First-principles data

| Compound | Symmetry | Case | Method | Remark | Result |
|---|---|---|---|---|---|
| a-SiO₂ with an OH site density of 4.1 sites/nm² | - | reaction [C2F3O2]* + MoO2Cl2 → Cl* + [C2F3O2]MoO2Cl at a full inhibitor layer of CF3COOH (bound by CF3COOH + OH* → C2O2F3* + H2O; 3.4 per nm²), 1.45 nm² cell, gas at 10 Pa | transition-state theory on HSE06-D3(BJ)//r2SCAN+rVV10 | not checked against measurements; one patch of a glass that a learned potential made; the slab has a lower form; with estimated vibrations | log10 of the rate constant of the reaction from the adsorbed state in s⁻¹ (400 °C) -1.8 |
| amorphous SiO₂ with an amorphous Al₂O₃ overlayer | - | O atom (bonded to 1 Si at 1.77 Å and 2 Al at 1.89 to 1.92 Å; 1.7 Å from the defect's centre; 0.4 Å into the amorphous SiO2 from the interface) at an O vacancy (charge +2; 1.2 Å into the amorphous Al2O3 from the interface) in a stack | HSE06 | one small model of the interface; includes a wider rearrangement of the stack | intrinsic-atomic-orbital (IAO) charge of O (ground state) -0.86 e |
| two-atom system of uncharged Cl and Ba in free space | - | lowest electronic state found, classical scattering by the repulsive part of the potential, by centre-of-mass energy | scalar-relativistic Hartree-Fock | not checked against measurements | momentum-transfer cross section (at 100 eV) 5.08 Å²; momentum-transfer cross section (at 300 eV) 2.96 Å²; momentum-transfer cross section (at 1000 eV) 1.42 Å²; momentum-transfer cross section (at 3000 eV) 0.684 Å² |
| lone chromium atom on a free-standing one-layer 1H-MoTe₂ membrane with one missing Te atom in the top face | - | at the transition state for passing through | r2SCAN+rVV10 | - | deformation energy of the sheet 2.11 eV |
| amorphous mixed oxide of indium, gallium and zinc in the atomic proportions 1:1:4 | - | O atom (neighbours Zn at 1.93 Å (which has 4 O), Zn at 1.96 Å (4 O), Zn at 1.97 Å (4 O), Zn at 2.03 Å (4 O)), defect-free, quenched sample 4, rearranged to a lower form, 1 eV broadening, energy scale calibrated to ZnO's measured peak | r2SCAN with half a core hole | such values missed their lab check; a learned potential made the glass | onset of the O K-edge absorption (where the cross-section reaches 0.25 Mb) 532.07 eV; centroid of the O K-edge absorption (over 528 to 548 eV) 538.84 eV; peak energy of the O K-edge absorption (the only peak) 536.7 eV |
| amorphous In-Ga-Zn oxide (In:Ga:Zn = 2:1:2) | - | O atom (neighbours Zn at 1.97 Å (which has 4 O), In at 2.13 Å (6 O), Zn at 2.13 Å (4 O), In at 2.15 Å (5 O); 2.89 Å from the defect) at an O vacancy (charge +2; the missing O was bonded to 2 Ga and 1 Zn; nearest metals Zn at 2.1 Å, Ga at 2.3 Å, Ga at 2.8 Å, Zn at 3.1 Å and In at 3.1 Å) | r2SCAN ΔSCF | not checked against measurements; a learned potential made the glass; without the cell's charged background, about 0.2 eV higher per unit of positive charge | core-level O 1s binding-energy shift (relative to its element's mean in the defect-free film) -0.38 eV |
| chd adsorbed on Si-terminated Mo5Si3(110) | - | chd: 1,3-cyclohexadiene | optB88-vdW//rev-vdW-DF2 | the same calculation in rev-vdW-DF2 missed its lab check | adsorption energy (negative if bound) -1.77 eV; formation energy (against CH4(g) and H2(g)) 4.73 eV |
| polar orthorhombic (Pca21) HfO2 with Ce on 37.5% of the cation sites | - | stress-free, one quasi-random Hf20Ce12O64 cell, uniform polarization reversal through the tetragonal structure | HSE06 on r2SCAN+rVV10 geometries | not checked against measurements; the polar phase is strongly distorted | switching barrier 6.1 meV per formula unit |
| monoclinic HfO₂ | - | vacancy-vacancy pair (v(O)–v(O)), in its lowest form at each charge | DD-r2SCAN | the supercell may bias an open shell's anisotropy; not checked against measurements | lowest principal value of the elastic dipole (positive if it expands the crystal) (charge +1, Fermi level at the valence band top) -5.8 eV; middle principal value of the elastic dipole (positive if it expands the crystal) (charge +1, Fermi level at the valence band top) -4.3 eV; highest principal value of the elastic dipole (positive if it expands the crystal) (charge +1, Fermi level at the valence band top) -0.6 eV |
| Zn-substituted polar orthorhombic ZrO₂ with Zn on 3.12% of cation sites and 1.56% of the O sites vacant to compensate it | - | (111) film at -2% biaxial strain, one quasi-random Zr31ZnO63 cell, single domain, axis 1 the long one and 3 along the polarization as counted from fluorite | r2SCAN+rVV10 | not checked against measurements | elastic constant C44 83 GPa; elastic constant C55 87 GPa; elastic constant C66 122 GPa |
| peroxo defect of charge +2 arising from hole self-trapping in noncrystalline In-Ga oxide (In:Ga molar ratio 1:5) | - | on atoms within a few Å of an O site at the top of the valence band, originally bonded to Ga at 1.86 Å, In at 2.03 Å, In at 2.13 Å | HSE06 (relaxed in HSE06) | a learned potential made the glass; not checked against measurements, and a related check on crystals missed; one site in one model | effective correlation energy U -0.69 eV |
| a single Ru adatom on Mo(110) with Sn in a quarter of its top layer | - | - | r2SCAN+rVV10 | this method missed its lab check on metal adatoms; the added element's arrangement is assumed | adsorption energy from the free atom (negative if bound) -5.307 eV |
| amorphous InGaZnO₄ (a-InGaZnO₄) | - | O atom (neighbours Ga at 2.03 Å (which has 5 O), Ga at 2.07 Å (5 O), In at 2.08 Å (5 O), In at 2.20 Å (6 O); 2.53 Å from the defect) at an O vacancy holding two H (charge +1; as two H on metals; the missing O was bonded to 3 In and 1 Zn; nearest metals Zn at 1.7 Å, In at 2.3 Å, In at 2.3 Å, In at 2.5 Å and Zn at 3.0 Å) | LAK on r2SCAN geometries | a learned potential made the glass; the structure isn't a minimum in HSE06; this form is never the stable one in HSE06 | net s spin on the atom (in its PAW sphere) 0.002 electrons; net p spin on the atom (in its PAW sphere) 0.056 electrons |
| MgO | Fm-3m | interstitial Zn, charge +2, no free-carrier scattering, 1e20 defects/cm³ | r2SCAN + T-matrix and Boltzmann transport | this method missed its lab check on dopants that give free carriers; the defect's scattering is probably a little low | mean phonon-defect scattering rate (2 THz) 510 ns⁻¹; mean phonon-defect scattering rate (3 THz) 790 ns⁻¹; mean phonon-defect scattering rate (4 THz) 350 ns⁻¹; mean phonon-defect scattering rate (6 THz) 350 ns⁻¹; mean phonon-defect scattering rate (8 THz) 190 ns⁻¹; mean phonon-defect scattering rate (12 THz) 310 ns⁻¹ |
| the gas-phase reaction Fe(CO)4(N2) → Fe(CO)4 + N2 | - | - | CCSD(T)//PBE0-D3(BJ) | a ground state's spin is unsure; the program warned about an electronic state; a large T1 diagnostic | bond dissociation enthalpy at 298 K 83.0 kJ/mol |
| Ag at the coincidence interface of Cu(001) with TiN(001) | - | most stable site, one solute atom per 0.83 nm², matched at 13:9 surface cells, rotated by 33.7°, TiN strained by 1.5% and 1.5% | r2SCAN | an idealized interface, with no sites tried inside the TiN | shortest Ag-Cu distance from the solute 2.57 Å; Bader charge of the Ag solute -0.08 e; Voronoi volume of the Ag solute 14.2 Å³ |